At the PBEsol level, CaRu₂ZrO₆ in R32, No. 155 (pressure: 10 GPa) shows a cell parameter a of 5.569 Å, a c-axis lattice parameter of 11.55 Å, a theoretical density of 6.897 g/cm^3, a mean nearest-neighbour distance of 2.010 Å, a shortest Ca–X distance (X in the first shell) of 2.172 Å and a longest Ca–neighbour distance in the first coordination sphere of 2.172 Å.